When MnTaHf (Imma) is calculated with r2SCAN, the plasma frequency is 3.55 eV, the rms Fermi velocity is 3.26 ×10⁵ m/s, the resistivity times mean free path is 13.9 ×10⁻¹⁶ Ω m², the lowest plasma frequency is 3.01 eV, the highest plasma frequency is 4.19 eV and the resistivity times mean free path along best axis is 10.5 ×10⁻¹⁶ Ω m². We ran r2SCAN on Ag2Pt5Pd4 (C2/m) and found that its plasma frequency is 4.29 eV, its rms Fermi velocity is 3.15 ×10⁵ m/s, its resistivity times mean free path is 9.71 ×10⁻¹⁶ Ω m², its lowest plasma frequency is 2.93 eV, its highest plasma frequency is 5.90 eV and its resistivity times mean free path along best axis is 5.72 ×10⁻¹⁶ Ω m². When InPdPt2 (I-4m2) is calculated with r2SCAN, the plasma frequency is 5.09 eV, the rms Fermi velocity is 5.58 ×10⁵ m/s, the resistivity times mean free path is 11.8 ×10⁻¹⁶ Ω m², the lowest plasma frequency is 4.50 eV, the highest plasma frequency is 6.08 eV and the resistivity times mean free path along best axis is 8.15 ×10⁻¹⁶ Ω m². We ran r2SCAN on Sr8Si11 (Imm2) and found that its plasma frequency is 1.85 eV, its rms Fermi velocity is 2.60 ×10⁵ m/s, its resistivity times mean free path is 41.8 ×10⁻¹⁶ Ω m², its lowest plasma frequency is 1.05 eV, its highest plasma frequency is 2.22 eV and its resistivity times mean free path along best axis is 31.6 ×10⁻¹⁶ Ω m². We ran r2SCAN on Ba2Pd4In3Sn (P-4m2) and found that its plasma frequency is 4.05 eV, its rms Fermi velocity is 5.46 ×10⁵ m/s, its resistivity times mean free path is 17.2 ×10⁻¹⁶ Ω m², its lowest plasma frequency is 2.77 eV, its highest plasma frequency is 4.56 eV and its resistivity times mean free path along best axis is 13.5 ×10⁻¹⁶ Ω m². We ran r2SCAN on ScNiPdZn (F-43m) and found that its plasma frequency is 6.30 eV, its rms Fermi velocity is 6.05 ×10⁵ m/s and its resistivity times mean free path is 7.71 ×10⁻¹⁶ Ω m². We ran r2SCAN on GaRhMg2 (P63/mmc) and found that its plasma frequency is 5.52 eV, its rms Fermi velocity is 5.84 ×10⁵ m/s, its resistivity times mean free path is 10.7 ×10⁻¹⁶ Ω m², its lowest plasma frequency is 4.07 eV, its highest plasma frequency is 6.12 eV and its resistivity times mean free path along best axis is 9.19 ×10⁻¹⁶ Ω m². We ran r2SCAN on ScNiRuSn (F-43m) and found that its plasma frequency is 3.73 eV, its rms Fermi velocity is 4.83 ×10⁵ m/s, its resistivity times mean free path is 18.3 ×10⁻¹⁶ Ω m² and its spin polarisation of current is 91 %. When InNi9La2 (Cmmm) is calculated with r2SCAN, the plasma frequency is 2.95 eV, the rms Fermi velocity is 2.63 ×10⁵ m/s, the resistivity times mean free path is 16.7 ×10⁻¹⁶ Ω m², the lowest plasma frequency is 2.78 eV, the highest plasma frequency is 3.09 eV and the resistivity times mean free path along best axis is 14.7 ×10⁻¹⁶ Ω m². We ran r2SCAN on ZnRh4Ge2 (P4/mmm) and found that its plasma frequency is 5.95 eV, its rms Fermi velocity is 7.71 ×10⁵ m/s, its resistivity times mean free path is 11.3 ×10⁻¹⁶ Ω m², its lowest plasma frequency is 5.77 eV, its highest plasma frequency is 6.04 eV and its resistivity times mean free path along best axis is 10.9 ×10⁻¹⁶ Ω m². When YGe (Cmcm) is calculated with r2SCAN, the plasma frequency is 3.48 eV, the rms Fermi velocity is 4.87 ×10⁵ m/s, the resistivity times mean free path is 20.9 ×10⁻¹⁶ Ω m², the lowest plasma frequency is 2.65 eV, the highest plasma frequency is 4.29 eV and the resistivity times mean free path along best axis is 14.9 ×10⁻¹⁶ Ω m². We ran r2SCAN on Ir4EuB4 (P42/n) and found that its plasma frequency is 2.09 eV, its rms Fermi velocity is 1.78 ×10⁵ m/s, its resistivity times mean free path is 25.8 ×10⁻¹⁶ Ω m², its lowest plasma frequency is 1.20 eV, its highest plasma frequency is 3.21 eV and its resistivity times mean free path along best axis is 13.2 ×10⁻¹⁶ Ω m². We ran r2SCAN on ZnCu2Zr2 (P4/mbm) and found that its plasma frequency is 2.96 eV, its rms Fermi velocity is 2.65 ×10⁵ m/s, its resistivity times mean free path is 15.9 ×10⁻¹⁶ Ω m², its lowest plasma frequency is 2.07 eV, its highest plasma frequency is 4.20 eV and its resistivity times mean free path along best axis is 8.08 ×10⁻¹⁶ Ω m². When NiCoZr4P2 (Pm) is calculated with r2SCAN, the plasma frequency is 2.16 eV, the rms Fermi velocity is 2.23 ×10⁵ m/s, the resistivity times mean free path is 25.4 ×10⁻¹⁶ Ω m², the lowest plasma frequency is 1.73 eV, the highest plasma frequency is 2.57 eV and the resistivity times mean free path along best axis is 19.8 ×10⁻¹⁶ Ω m². We ran r2SCAN on Al2Ga5Sc5 (C2/m) and found that its plasma frequency is 2.88 eV, its rms Fermi velocity is 3.60 ×10⁵ m/s, its resistivity times mean free path is 22.9 ×10⁻¹⁶ Ω m², its lowest plasma frequency is 2.55 eV, its highest plasma frequency is 3.33 eV and its resistivity times mean free path along best axis is 16.9 ×10⁻¹⁶ Ω m². We ran r2SCAN on Ga6Ir4Ba (P-6m2) and found that its plasma frequency is 4.10 eV, its rms Fermi velocity is 5.19 ×10⁵ m/s, its resistivity times mean free path is 16.4 ×10⁻¹⁶ Ω m², its lowest plasma frequency is 3.10 eV, its highest plasma frequency is 5.59 eV and its resistivity times mean free path along best axis is 9.42 ×10⁻¹⁶ Ω m². When NpRhIr2B2 (Cmmm) is calculated with r2SCAN, the plasma frequency is 3.93 eV, the rms Fermi velocity is 4.46 ×10⁵ m/s, the resistivity times mean free path is 15.3 ×10⁻¹⁶ Ω m², the lowest plasma frequency is 2.70 eV, the highest plasma frequency is 5.28 eV and the resistivity times mean free path along best axis is 8.67 ×10⁻¹⁶ Ω m². When Sr2Pt2Bi (C2/c) is calculated with r2SCAN+rVV10, the plasma frequency is 2.55 eV, the rms Fermi velocity is 3.62 ×10⁵ m/s, the resistivity times mean free path is 29.2 ×10⁻¹⁶ Ω m², the lowest plasma frequency is 2.04 eV, the highest plasma frequency is 3.32 eV and the resistivity times mean free path along best axis is 19.0 ×10⁻¹⁶ Ω m². When Zr4Al3 (P6/mmm) is calculated with r2SCAN, the plasma frequency is 3.94 eV, the rms Fermi velocity is 5.10 ×10⁵ m/s, the resistivity times mean free path is 17.3 ×10⁻¹⁶ Ω m², the lowest plasma frequency is 3.34 eV, the highest plasma frequency is 4.92 eV and the resistivity times mean free path along best axis is 12.2 ×10⁻¹⁶ Ω m². When Sc5Au3 (P63/mcm) is calculated with r2SCAN, the plasma frequency is 1.75 eV, the rms Fermi velocity is 1.31 ×10⁵ m/s, the resistivity times mean free path is 23.0 ×10⁻¹⁶ Ω m², the lowest plasma frequency is 1.70 eV, the highest plasma frequency is 1.86 eV and the resistivity times mean free path along best axis is 19.8 ×10⁻¹⁶ Ω m². When GaY5S5 (C2/m) is calculated with r2SCAN, the plasma frequency is 1.11 eV, the rms Fermi velocity is 2.94 ×10⁵ m/s, the resistivity times mean free path is 128 ×10⁻¹⁶ Ω m², the lowest plasma frequency is 0.98 eV, the highest plasma frequency is 1.18 eV and the resistivity times mean free path along best axis is 116 ×10⁻¹⁶ Ω m². When Ag2SbTe5 (P-1) is calculated with r2SCAN+rVV10, the plasma frequency is 6.64 eV, the rms Fermi velocity is 12.8 ×10⁵ m/s, the resistivity times mean free path is 14.7 ×10⁻¹⁶ Ω m², the lowest plasma frequency is 6.41 eV, the highest plasma frequency is 7.01 eV and the resistivity times mean free path along best axis is 12.9 ×10⁻¹⁶ Ω m². When SnRh4La (F-43m) is calculated with r2SCAN, the plasma frequency is 3.28 eV, the rms Fermi velocity is 2.95 ×10⁵ m/s and the resistivity times mean free path is 15.6 ×10⁻¹⁶ Ω m². When Pd2Zr2Mg (P4/mbm) is calculated with r2SCAN, the plasma frequency is 3.22 eV, the rms Fermi velocity is 3.62 ×10⁵ m/s, the resistivity times mean free path is 18.6 ×10⁻¹⁶ Ω m², the lowest plasma frequency is 2.78 eV, the highest plasma frequency is 3.97 eV and the resistivity times mean free path along best axis is 13.5 ×10⁻¹⁶ Ω m². We ran r2SCAN+rVV10 on Sn4AsTe2S (P2/m) and found that its plasma frequency is 4.15 eV, its rms Fermi velocity is 7.33 ×10⁵ m/s, its resistivity times mean free path is 22.7 ×10⁻¹⁶ Ω m², its lowest plasma frequency is 3.99 eV, its highest plasma frequency is 4.27 eV and its resistivity times mean free path along best axis is 21.2 ×10⁻¹⁶ Ω m². We ran r2SCAN+rVV10 on La4CSeS2 (P2/m) and found that its plasma frequency is 3.04 eV, its rms Fermi velocity is 5.15 ×10⁵ m/s, its resistivity times mean free path is 29.6 ×10⁻¹⁶ Ω m², its lowest plasma frequency is 2.77 eV, its highest plasma frequency is 3.37 eV and its resistivity times mean free path along best axis is 24.5 ×10⁻¹⁶ Ω m². When Ga3La7N2 (Cmmm) is calculated with r2SCAN, the plasma frequency is 2.52 eV, the rms Fermi velocity is 2.93 ×10⁵ m/s, the resistivity times mean free path is 25.5 ×10⁻¹⁶ Ω m², the lowest plasma frequency is 2.48 eV, the highest plasma frequency is 2.58 eV and the resistivity times mean free path along best axis is 23.9 ×10⁻¹⁶ Ω m². We ran r2SCAN on AlZn2Hf (P4/mmm) and found that its plasma frequency is 5.22 eV, its rms Fermi velocity is 7.80 ×10⁵ m/s, its resistivity times mean free path is 15.0 ×10⁻¹⁶ Ω m², its lowest plasma frequency is 4.85 eV, its highest plasma frequency is 5.40 eV and its resistivity times mean free path along best axis is 13.8 ×10⁻¹⁶ Ω m². When Au2Cu3Pt (Cmmm) is calculated with r2SCAN, the plasma frequency is 6.55 eV, the rms Fermi velocity is 9.05 ×10⁵ m/s, the resistivity times mean free path is 10.9 ×10⁻¹⁶ Ω m², the lowest plasma frequency is 6.24 eV, the highest plasma frequency is 6.88 eV and the resistivity times mean free path along best axis is 10.7 ×10⁻¹⁶ Ω m². When Ag4Cu5 (I4/mmm) is calculated with r2SCAN, the plasma frequency is 8.45 eV, the rms Fermi velocity is 11.6 ×10⁵ m/s, the resistivity times mean free path is 8.26 ×10⁻¹⁶ Ω m², the lowest plasma frequency is 8.39 eV, the highest plasma frequency is 8.48 eV and the resistivity times mean free path along best axis is 7.87 ×10⁻¹⁶ Ω m². We ran r2SCAN on In16Mg13 (I-43m) and found that its plasma frequency is 3.93 eV, its rms Fermi velocity is 6.38 ×10⁵ m/s and its resistivity times mean free path is 22.1 ×10⁻¹⁶ Ω m². When LaCo2Cu (Pmmn) is calculated with r2SCAN, the plasma frequency is 2.60 eV, the rms Fermi velocity is 3.12 ×10⁵ m/s, the resistivity times mean free path is 25.6 ×10⁻¹⁶ Ω m², the lowest plasma frequency is 1.30 eV, the highest plasma frequency is 3.48 eV and the resistivity times mean free path along best axis is 16.2 ×10⁻¹⁶ Ω m².